Lattice constant a: theory against experiment

antiperovskite Cr3GaN (Pm-3m). In the lab it is 3.876 Å (perovskite). Calculations give 3.822 Å with PBE, 3.794 Å with r²SCAN and 3.777 Å with PBEsol.

ilmenite-type MgGeO3 (R-3). In the lab it is 4.94 Å (hexagonal, single crystal) and 4.936 Å (ilmenite). Calculations give 4.936 Å with HSE06, 4.962 Å with PBEsol and 4.919 Å with LDA.

bcc Sr. Measurements give 4.87 Å (β, bcc, above 547 C), 4.85 Å (γ (bcc), high-temperature phase) and 4.84 Å (BCC, above 557 C). Calculations give 4.812 Å with r²SCAN, 4.756 Å with PBE and 4.675 Å with PBEsol.

D019 Co3Mo (P63/mmc). Measurements give 5.13 Å (κ, MgCd3 type), 5.12 Å (D0_19) and 5.125 Å (DO19). Calculations give 5.047 Å with r²SCAN, 5.039 Å with PBEsol and 5.103 Å with PBE.